Compound	Symmetry	System	Theory	Remark	Result
Na2HgSe2	I4/mmm	Pb substituting for Na, 1 in 10	DFT-LDA	-	calculated largest energy gap near the Fermi level 0.806 eV; calculated energy gap between occupied and unoccupied states 0.000 eV
trigonal Ag-Cu-In compound Ag8CuIn3	No. 156	neutral antisite Ag on the Cu sublattice, 48-atom cell	SG4	doubtful: the cells may differ in a second way, such as a distortion that only some of them made, so their differences needn't come from the stated change	electronic density of states near the Fermi level (within about 0.4 eV) 0.275 states/eV per atom
orthorhombic V-Al compound V7Al	No. 65	neutral Al vacancy defect, 32-atom cell	DFT (PBEsol)	-	electronic density of states near the Fermi level (within about 0.4 eV) 1.264 states/eV per atom
tetragonal Al3As2InSb2	No. 115	neutral antisite As on the Al sublattice (next to 2 As and 2 Sb), 32-atom cell	DFT (r2SCAN)	-	mean outward relaxation of the nearest neighbours around the defect 0.120 Å; maximum change in position of a host atom 0.157 Å
orthorhombic Ta-Nb compound TaNb11(001) surface	No. 71	4.9 Å film	DFT (PBEsol)	-	work function Φ 3.67 eV
CaMg6In4	P-6m2	neutral In vacancy (6-fold site), 33-atom cell, from the pure elements	DFT-LDA	doubtful: it includes the strain energy of another functional's geometry	ΔEf 0.91 eV
tetragonal Pt-Cu compound Pt2Cu(001) surface	No. 139	11.2 Å film	LDA+SOC	-	electronic density of states near the Fermi level (within about 0.2 eV) 1.310 states/eV per atom
hexagonal Sr-Pd-Sn-Bi compound Sr3PdSn3Bi2	No. 189	-	MACE-MPA-0 (machine-learned potential)	without LO-TO splitting	ω_max(Γ) 131 1/cm
tetragonal SrZn4Si3 (strontium zinc silicide)	No. 123	-	r²SCAN+SOC	-	electronic density of states near the Fermi level (within about 0.4 eV) 0.200 states/eV per atom
tetragonal Mg-Sc-Ir compound MgSc3Ir2(110) surface	No. 123	8.8 Å film	mBEEF	doubtful	electronic density of states near the Fermi level (within about 0.2 eV) 0.840 states/eV per atom
orthorhombic Nb-Cu compound Nb8Cu	No. 69	-	hybrid DFT (HSE06)	-	electronic density of states near the Fermi level (within about 0.4 eV) 0.854 states/eV per atom
orthorhombic Sr-Pt-Al compound SrPtAl3	No. 42	-	OFR2	-	volume 20.5 Å³/atom
tetragonal Cd2SeTe2Zn(100) surface	No. 119	4.4 Å film	hybrid DFT (HSE06)	-	surface formation energy 0.21 J/m2
Ta2Mo2Se5Te3	P3m1	neutral Se vacancy (site 2 of 5), 36-atom cell	DFT (r2SCAN)	-	electronic density of states near the Fermi level (within about 0.4 eV) 0.272 states/eV per atom; spin polarization around the Fermi energy -20.96 %; total spin moment ms of the cell 4.973 μ_B; maximum site-projected spin moment 0.465 μ_B
tetragonal Rh-Pt-Ga compound RhPtGa4	No. 123	Pb dopant on a Ga site, 1 in 16	optB88-vdW	-	electronic density of states near the Fermi level (within about 0.4 eV) 0.465 states/eV per atom
La2PdAgGe2	P-6m2	-	DFT (PBEsol)	-	C33 82.55 GPa; C44 34.42 GPa; Poisson's ratio (Voigt–Reuss–Hill average) 0.337; longitudinal sound speed in the polycrystalline material 4.015 km/s; polycrystalline shear wave velocity 1.991 km/s; elastic Debye temperature θD 234.4 K